the RhPd5(101) surface (#123) (t_film = 10.6 Å) was studied in DFT-HSE06 (remark: doubtful: it includes the strain energy of another functional's geometry), where its surface energy equals 1.68 J/m².